DFT results

Task: estimate the LDA result for a (001) film of CoO (about 12 Å thick, with Mn for the outermost Co).
Answer: net magnetization 1.61 μB per atom

Q: What does PBE give for the (11-20) surface of NiFe (space group P-6m2, no. 187) (6.2 Å film)?
A: The net magnetization is 1.76 μB per atom.

Task: estimate the PBE result for the (11-20) surface of AlCo (space group P-6m2, no. 187) (4.1 Å film).
Answer: net magnetization 0.42 μB per atom

Task: estimate the PBEsol result for the (001) surface of stranskiite (CuZn2As2O8) (18.8 Å film).
Answer: net magnetization 0.08 μB per atom

Task: estimate the PBEsol result for FeCo3 (space group P2/m, no. 10).
Answer: net magnetization 1.81 μB per atom

Q: What does r2SCAN give for TiVO4 (space group P-421m, no. 113)?
A: The net magnetization is 0.17 μB per atom.

Q: What does PBEsol give for FePdNi (space group Imm2)?
A: The net magnetization is 1.23 μB per atom.

Q: What does vdW-DF give for the (111) surface of L12 Fe3Pd (space group Pm-3m) (8.5 Å film)?
A: The net magnetization is 2.14 μB per atom.

Q: What does revPBE give for the (001) surface of rutile VO2 (space group P42/mnm, no. 136) (4.2 Å film)?
A: The net magnetization is 0.11 μB per atom.

Task: estimate the r2SCAN result for Li6VBr7Cl (space group I4mm, no. 107).
Answer: net magnetization 0.20 μB per atom

Q: What does LDA give for a sheet of O1-CoO2 (space group P-3m1) (4 layers)?
A: The net magnetization is 0.26 μB per atom.

Task: estimate the PBEsol result for the (100) surface of D022 VAl3 (space group I4/mmm, no. 139) (7.5 Å film).
Answer: net magnetization 0.12 μB per atom

Task: estimate the PBEsol result for the (110) surface of L21 MnCo2Si (3.9 Å film).
Answer: net magnetization 1.12 μB per atom

Task: estimate the PBE result for the (110) surface of MoCoSi (space group F-43m, no. 216) (3.9 Å film).
Answer: net magnetization 0.10 μB per atom

Task: estimate the PBEsol result for the (001) surface of Ni2Cu3 (space group Immm) (19.0 Å film) (remark: doubtful).
Answer: net magnetization 0.13 μB per atom

Q: What does r2SCAN+rVV10 give for a 2D sheet of 1T-VTe2 (1 layer)?
A: The net magnetization is 0.45 μB per atom.

Q: What does PW91 give for the (10-11) surface of CoAl4 (space group R-3m, no. 166) (7.3 Å film)?
A: The net magnetization is 0.09 μB per atom.

Task: estimate the optB88-vdW result for the (110) surface of Fe2PtNi (space group Pmmm, no. 47) (4.2 Å film).
Answer: net magnetization 1.79 μB per atom

Task: estimate the PBEsol result for the (110) surface of D03 Fe3Si (7.8 Å film).
Answer: net magnetization 1.44 μB per atom

Q: What does r2SCAN give for the (10-10) surface of hcp Ni (space group P63/mmc, no. 194) (12.9 Å film)?
A: The net magnetization is 0.74 μB per atom.

Task: estimate the rev-vdW-DF2 result for a sheet of AgP2VSe6 (space group C2) (1 layer).
Answer: net magnetization 0.20 μB per atom

Q: What does PBEsol give for fcc Co?
A: The net magnetization is 1.61 μB per atom.
Experimentally, Co (Fm-3m) has a saturation moment per atom of 1.745 μB (cubic, 0 K, absolute saturation).

Q: What does r2SCAN give for L12 Ni3Fe?
A: The net magnetization is 1.32 μB per atom.
Experimentally, Ni3Fe (Pm-3m) has a saturation moment per atom of 1.2 μB (Cu3Au type, 0 K, ordered state).

Task: estimate the LDA result for a 2D sheet of VSnS2Se2 (space group Pm, no. 6) (1 layer).
Answer: net magnetization 0.12 μB per atom